Calculated properties

According to HSE12s, MoPt (P4/mmm, No. 123) has a lowest optical phonon at the zone centre (negative if imaginary) of 131.6 cm⁻¹.